Computed values

[DFT (LDA)] zinc-blende indium mononitride(110) slab, 5.3 Å thick: CBM depth below vacuum = 4.73 eV [experiment: InN (P63mc): electron affinity 5.8 eV (approximate)]
[DFT (LDA)] ordered Sn0.5Ge0.5Se0.5Te0.5(11-20) slab (space group R3m), 4.2 Å thick: CBM depth below vacuum = 4.01 eV
[DFT-PBE] hexagonal diamond Si (space group P63/mmc), (0001) surface, 9.5 Å film, hydrogen-capped: CBM depth below vacuum = 3.74 eV
[r2SCAN+D3(BJ)] ordered Hf0.75Zr0.25Se2 (space group C2/m), freestanding sheet, thickness 1 layer: CBM depth below vacuum = 5.00 eV